Calculated properties

crystal  space group  case  theory  remark  lowest optical phonon frequency at Γ (imaginary shown as negative) [1/cm]
SrZrIrAl  F-43m, #216  -  MACE-MPA-0 (machine-learned potential)  -  90.59
Xe  P6₃/mmc, #194  -  rVV10  -  24.59
Na₃TaSe₄  I-42m, #121  -  MACE-MPA-0 (machine-learned potential)  -  30.09
MoFe₂Ni₅  I4/mmm, #139  -  DFT-r2SCAN  doubtful  104.9
Ta₃Ru₂  R-3m, #166  -  DFT-PBEsol  -  27.48
CrRu2MgZn  Pmmn  -  DFT-PBEsol  -  -75.52
ordered Ca₃Sn₀.₅Si₀.₅O  P4/mmm, #123  -  DFT-PBEsol  -  54.34
C₂H₆I₅SeTa  Cmc2₁, #36  -  PET-OMat-S+D3(BJ) (machine-learned potential)  -  16.29
K₂CaZrSe₄  P2/m, #10  -  PET-MAD-S 1.6 (machine-learned potential)  -  49.25
BaYMn4P4  P4/mmm  -  DFT (LDA)  doubtful  87.97
ordered Ba₂AuAs₀.₅P₀.₅  P2/m, #10  -  DFT-PBEsol  -  22.83
Fe₆PtGe  P4/mmm, #123  -  PET-OMat-S (machine-learned potential)  -  105.7
C₁₆H₆Cl₂N₄  P2₁/c, #14  at 2 GPa  r²SCAN+D3(BJ)  -  23.97
CaLaAg  I4mm  -  DFT-PBEsol  -  87.63
ordered Cs₀.₅K₀.₅O  C2/c, #15  -  SevenNet-l3i5 (machine-learned potential)  -  45.77
CdGa₂S₂Se₂  P1, #1  -  PET-OMat-S (machine-learned potential)  -  69.33
Hf₂MgSi₂  Immm, #71  -  PET-OMat-S (machine-learned potential)  -  70.93
Au₂HgSnSSe₃  Cm, #8  -  PET-OMAD-S (machine-learned potential)  -  28.00
Hf₂Ge₂TiO₁₀  R3m, #160  -  CHGNet 0.3.0 (machine-learned potential)  -  -114.2
YCuF₆  R-3m, #166  -  DFT-r2SCAN  -  -102.6
Pb₄Zn₃Se₇  R3m, #160  -  PET-OMat-S (machine-learned potential)  -  -41.54
ordered GaSe₀.₅S₀.₅  R3m, #160  -  rev-vdW-DF2  -  62.02
Zr₂VGe₆  C222, #21  -  PET-OMat-S (machine-learned potential)  -  85.40
LaPdSi₂  Cmcm, #63  -  DFT-HSE06  -  85.76